Calculated properties

crystal; space group; case; theory; remark; result
Cu1 Ga1 S3 Zn1; I-42d, #122; -; r2SCAN+rVV10; -; net spin moment 0.00 μB per atom
LiYI4; P2/m; -; r2SCAN+D4; -; net spin moment 0.00 μB per atom
As1 Ir2 O6; C2/m, #12; -; r2SCAN+rVV10; the magnetic order is undecided; net spin moment 0.08 μB per atom
lutecium (Lu); P63/mmc, #194; -; r2SCAN+rVV10; -; "area-weighted mean surface energy from the Wulff construction 1.373 J/m2; relative area of the most exposed facet family in the Wulff construction 37 %; flatness of the Wulff construction 1; elongation of the Wulff shape 1.03; ECS sphericity 0.97; formation energy of a 5 nm nanoparticle 0.307 eV/atom"
calcium monoaluminate (CaAl2O4); P21/m, #11; (0 1 0) slab; the study of adsorption in HSE06 (starting from r2SCAN's structures); at this coverage; energy of hydrogen adsorption with the Heyd–Scuseria–Ernzerhof (HSE06) functional 1.71 eV
NdRh2P2; P4/nmm; (100) surface; DFT-r2SCAN; -; surface formation energy 1.12 J/m2
La11 O48 Sb1 Y12(1 1 -1) slab; Cm, #8; -; DFT-r2SCAN; -; surface formation energy 0.82 J/m2
Ca1 O6 Sr2 Te1(0 0 1) slab; P21/c, #14; -; HSE06, as a correction to r2SCAN+rVV10; "from the mean of two faces 1.0 eV apart; about 1.5 eV less on a face of like energy"; "HSE06 depth of the valence band maximum below the vacuum level 6.17 eV; E_vac − E_CBM (HSE06, most stable face) 0.69 eV"
GaAlP2; P-4m2; (001) surface; r2SCAN+rVV10; -; surface formation energy 1.35 J/m2
Ca5 Zn3(1 0 2) slab; I4/mcm, #140; slab: large; RPBE; -; E_ad of H using RPBE -0.64 eV
Na1 O8 Ta3(1 2 1) slab; Ibam, #72; -; DFT-r2SCAN; -; surface formation energy 1.25 J/m2
TbCoC; P42/mmc; neutral C vacancy, C-rich; DFT-r2SCAN; -; E_f 1.82 eV
Hf2 Li1 Na3 S6; C2/m, #12; point defect Sb_Hf; the study of a defect (r2SCAN, against HSE06's band edges, with one trapped carrier's self-interaction removed); -; defect formation energy E_f (E_F at midgap, most favorable chemical potentials) 0.26 eV
Br6 Gd1 Tl3(1 1 -2) slab; C2, #5; -; r2SCAN+rVV10; -; surface formation energy 0.19 J/m2
Ge1 Hg1 Sb2; I-42d, #122; -; r2SCAN+rVV10; -; atomic volume 31.0 Å^3/atom
Pt2 Y3 Zn3(0 4 1) slab; Cmcm, #63; -; DFT-r2SCAN; -; workfunction 3.21 eV